First-principles data

At the r²SCAN level, monoclinic KLiSi$_2$O$_5$ [P2$_1$] (T/K = 600) shows a median speed (heat carriers along the best direction) of 2.0 km/s and a median lifetime (heat carriers along the best direction) of 0.47 ps.
According to r²SCAN, rhombohedral ScRhF$_6$ [R$\bar{3}$] (T/K = 600) has a lattice thermal conductivity (a) of 3.6 W/(m K), a lattice thermal conductivity (b) of 3.6 W/(m K) and a lattice thermal conductivity (c) of 5.2 W/(m K).
According to r²SCAN+rVV10, monoclinic V$_3$WSe$_8$ [Cm] (T/K = 300) has a cubic forces at classical thermal displacements percent of harmonic of 14, a four phonon percent of heat carrying phonons scattering of 3 and a tunnelling percent of conductivity of 1.
At the r²SCAN+rVV10 level, trigonal Ba$_2$Cd$_2$O$_2$TeSe [P3m1] shows a rms displacement at 298 K (Te, c) of 0.120 Å, a rms displacement at 298 K (Te, perpendicular to c) of 0.115 Å, a rms displacement at 298 K (Se, c) of 0.118 Å and a rms displacement at 298 K (Se, perpendicular to c) of 0.105 Å.
At the r²SCAN+SOC level, conduction-band electrons in cubic SrMgNiH$_4$ [P2$_1$3] shows a Seebeck coefficient at 300 K (doping 1e+18 per cm³) of -711 μV/K, a Seebeck coefficient at 300 K (doping 1e+19 per cm³) of -512 μV/K, a Seebeck coefficient at 300 K (doping 1e+20 per cm³) of -315 μV/K and a Seebeck coefficient at 300 K (doping 1e+21 per cm³) of -129 μV/K.
According to r²SCAN+U, Ni3O4 [Cmmm] has a computed least direct gap of 1.43 eV.
At the r²SCAN+SOC level, tetragonal AgCuAl$_2$Te$_4$ [I$\bar{4}$] shows a undoped carriers of each sign (900 K) of 3.4e+15 per cm³.
At the r²SCAN level, monoclinic Ca$_2$B$_2$O$_5$ [P2$_1$/c] shows a computed band gap of 5.37 eV.